First-principles data

We ran DFT-r2SCAN on Lu2RuPd (space group Fm-3m) and found that its computed bandgap is 0.0 eV.

We ran DFT-r2SCAN on Cs2PbSF2 (space group Pmn21) and found that its computed min. direct gap is 2.01 eV.